Simulation summary

Compound	Space group	Theory	Result
La2MgRu2	C2/c	DFT-r2SCAN	mean net atomic charge of La from Bader analysis 1.08 e; mean net atomic charge of Mg from Bader analysis 1.37 e; mean net atomic charge of Ru from Bader analysis -1.76 e
Bi1 Ga4 Pd15	P4/mmm	DFT-r2SCAN	mean net atomic charge of Pd from Bader analysis -0.23 e; mean net atomic charge of Ga from Bader analysis 0.69 e; mean net atomic charge of Bi from Bader analysis 0.73 e
Mg1 Ni1 Si1	I4/mmm	DFT-r2SCAN	mean net atomic charge of Mg from Bader analysis 1.60 e; mean net atomic charge of Ni from Bader analysis -0.73 e; mean net atomic charge of Si from Bader analysis -0.87 e
HgC4N2H4Br2	C2/m	r2SCAN+rVV10	mean net atomic charge of Hg from Bader analysis 0.86 e; mean net atomic charge of C from Bader analysis 0.56 e; mean net atomic charge of N from Bader analysis -1.29 e; mean net atomic charge of H from Bader analysis 0.13 e; mean net atomic charge of Br from Bader analysis -0.51 e
Ag1 Ba2 Ge2 Si1	Fmmm	DFT-r2SCAN	mean net atomic charge of Ba from Bader analysis 1.26 e; mean net atomic charge of Ag from Bader analysis -0.47 e; mean net atomic charge of Ge from Bader analysis -0.76 e; mean net atomic charge of Si from Bader analysis -0.54 e
thortveitite-type Cr2P2O7	-	r2SCAN+U	mean net atomic charge of Cr from Bader analysis 1.55 e; mean net atomic charge of P from Bader analysis 3.91 e; mean net atomic charge of O from Bader analysis -1.56 e
Tutton salt Rb2Mn(SeO4)2·6H2O	-	r2SCAN+U	mean net atomic charge of Rb from Bader analysis 0.90 e; mean net atomic charge of Mn from Bader analysis 1.61 e; mean net atomic charge of H from Bader analysis 0.64 e; mean net atomic charge of Se from Bader analysis 2.95 e; mean net atomic charge of O from Bader analysis -1.21 e
O4 Sn3 Sr1	P-62c	DFT-r2SCAN	mean net atomic charge of Sr from Bader analysis 1.64 e; mean net atomic charge of Sn from Bader analysis 1.27 e; mean net atomic charge of O from Bader analysis -1.36 e
NiZrSe2	P2/m	DFT-r2SCAN	mean net atomic charge of Ni from Bader analysis 0.14 e; mean net atomic charge of Zr from Bader analysis 1.84 e; mean net atomic charge of Se from Bader analysis -0.99 e
C16H12FeN8	C2/c	r2SCAN+rVV10	mean net atomic charge of Fe from Bader analysis 1.39 e; mean net atomic charge of C from Bader analysis 0.56 e; mean net atomic charge of N from Bader analysis -1.39 e; mean net atomic charge of H from Bader analysis 0.07 e
Ag1 Sb1 Sr1	P6_3/mmc	r2SCAN+rVV10	mean net atomic charge of Sr from Bader analysis 1.44 e; mean net atomic charge of Ag from Bader analysis -0.38 e; mean net atomic charge of Sb from Bader analysis -1.05 e
C13H16AgBrN2	P-1	r2SCAN+rVV10	mean net atomic charge of Ag from Bader analysis 0.40 e; mean net atomic charge of C from Bader analysis 0.16 e; mean net atomic charge of N from Bader analysis -1.35 e; mean net atomic charge of H from Bader analysis 0.05 e; mean net atomic charge of Br from Bader analysis -0.60 e
Mg5Au6In	Immm	DFT-r2SCAN	mean net atomic charge of Mg from Bader analysis 1.63 e; mean net atomic charge of Au from Bader analysis -1.45 e; mean net atomic charge of In from Bader analysis 0.56 e
NaZn13-type BaCu13	-	DFT-r2SCAN	mean net atomic charge of Ba from Bader analysis 1.27 e; mean net atomic charge of Cu from Bader analysis -0.10 e
Al3 Ga3 Mg2	Pmmm	DFT-r2SCAN	mean net atomic charge of Mg from Bader analysis 1.57 e; mean net atomic charge of Ga from Bader analysis -0.99 e; mean net atomic charge of Al from Bader analysis -0.06 e
Ho1 In1 Ir1	P-62m	DFT-r2SCAN	mean net atomic charge of Ho from Bader analysis 1.61 e; mean net atomic charge of Ir from Bader analysis -1.81 e; mean net atomic charge of In from Bader analysis 0.20 e